PrCo2Si2 (I4/mmm, no. 139) | HSE06 | N(E) within ~0.4 eV of E_F 0.278 states/eV per atom | spin polarisation near the Fermi level 5.13 % | largest on-site spin moment 1.988 μ_B
Pd12Ag3Cu (P4/mmm, no. 123) | r2SCAN | a 3.925 Å | c-axis length 15.68 Å
Li2SnGeS4 (Cm, no. 8), V_{S}^{0} (site 1 of 3), 32 atoms per supercell, pure elements as reference | MACE-MPA-0 (machine-learned potential) | ΔE_f 1.80 eV
HfFe6Zn6 (C2/m, no. 12), V_{Zn}^{0} (site 3 of 3), 26-site supercell | PBEsol (remark: doubtful: it relaxed to a cell whose proportions differ from the given one's by over 8%) | N(E) within ~0.4 eV of E_F 0.792 states/eV per atom | spin polarisation near the Fermi level -21.35 % | M_tot per cell 21.87 μ_B | largest on-site spin moment 2.058 μ_B
Mn2FeB2 (P4/mbm, no. 127), (101) face, 6.4 Å thick layer | HISS | net magnetic moment μ 1.76 Bohr magnetons per atom
Sr2Zn3O5 (Immm, no. 71), (010) face, 6.3 Å thick layer | r2SCAN | ionization potential (IP) 4.51 eV
Rh3Pt (P63/mmc, no. 194), (0001) face, 8.8 Å thick layer | PBEsol | surface formation energy 2.17 J/m^2
Sc2MoGa5 (I4mm, no. 107), (100) face, 15.3 Å thick layer | HSE06 | N(E) within ~0.2 eV of E_F 0.299 states/eV per atom
ordered MgS0.25Te0.75 (Pmm2, no. 25), V_{Mg}^{0} (next to 4 Te), 32 atoms per supercell, pure elements as reference | PBEsol | ΔE_f 3.92 eV
BaPbF6 (R-3), (11-20) surface, 11.1 Å film | HSE06 | ionization potential (IP) 10.81 eV
Ba2GaSe (Cmcm), (100) surface, 9.4 Å film | vdW-DF-C09 | E_vac − E_F 1.26 eV
Mg2RhNiSb2 (Ibam, no. 72), (010) face, 6.2 Å thick layer | r2SCAN | N(E) within ~0.2 eV of E_F 0.854 states/eV per atom
CsClF2 (C2/m, no. 12), (010) face, 12.1 Å thick layer | HISS+SOC | ionization potential (IP) 8.00 eV
La2Pd6Ga (C2/m, no. 12) | r2SCAN | average distance between Pd and its 10 nearest neighbours 2.879 Å
Zr2TiPd3GeSi2 (Imm2) | HSE06 | calculated VBM–CBM gap 0.99 eV
Y3CuO (Cmcm), neutral Y-on-Cu antisite, 30-atom cell, from the pure elements | MACE-MPA-0 (machine-learned potential) | ΔE_f 2.32 eV
Mg6ZnGa (C2/m, no. 12), Ga_{Zn}^{0}, 32 atoms per supercell, pure elements as reference | PET-OMat-S (machine-learned potential) | ΔE_f -0.12 eV
Nb2RhCo (P4/mmm), (110) surface, 5.9 Å film | PBEsol | N(E) within ~0.2 eV of E_F 1.216 states/eV per atom
Zr4SnSe10 (C2/m), sheet, 1 layer | HSE06+D3 | calculated VBM–CBM gap 1.05 eV
ceria (CeO2), C_{O}, x_C = 6.25% | HSE06 (remark: doubtful) | calculated largest eigenvalue gap in the neighborhood of the Fermi level 0.997 eV [experimental value: undoped CeO2 (Fm-3m): band gap = 3.15 eV]
Mg3Tl2Ga3 (C2/m, no. 12) | WC | N(E) within ~0.4 eV of E_F 0.380 states/eV per atom
Ta2W3Mo4 (P-3m1) | PET-OMat-S (machine-learned potential) | lowest zone-center optical phonon frequency (negative if imaginary) 113.3 1/cm
ilmenite-type NiTiO3, Pb_{Ni}, 1 in every 8 substituted | PBEsol+DMFT (remark: not the ground state) | largest long-lived d-shell local moment in the paramagnetic state 1.873 μ_B | max. instantaneous d moment 1.911 μ_B
Ba2WInO6 (Fm-3m, no. 225), W_{i}^{0}, 30 atoms per supercell, pure elements as reference | HSE06 (remark: doubtful: it includes the strain energy of another functional's geometry) | ΔE_f 7.93 eV
ZrAu (P4/mmm) | HSE06 | N(E) within ~0.4 eV of E_F 0.874 states/eV per atom
Au2Zn3 (Fdd2, no. 43), (100) face, 9.2 Å thick layer | r2SCAN+D4 | N(E) within ~0.2 eV of E_F 0.297 states/eV per atom
Al2InGaTeSeS2 (Pm) | PBEsol | transverse sound velocity v_t of the polycrystalline aggregate 1.607 km s⁻¹ | θ_D from elastic constants 179.2 K
MgGa (P-1) | r2SCAN | a 5.481 Å | b-axis length 7.911 Å | c-axis length 7.946 Å
orthorhombic PbZrO3 | r2SCAN | heat of formation -2.72 eV/atom
Ti2MoPd (Fm-3m, no. 225), (110) face, 6.6 Å thick layer | EAM (force field) | surface formation energy 1.52 J/m^2
In3GaPSb3 (Cm, no. 8), (010) face, 6.6 Å thick layer | r2SCAN | electron affinity 4.46 eV
MgPb2Se3 (P-3m1), (10-10) surface, 7.2 Å film | SevenNet-l3i5 (machine-learned potential) | surface formation energy 0.33 J/m^2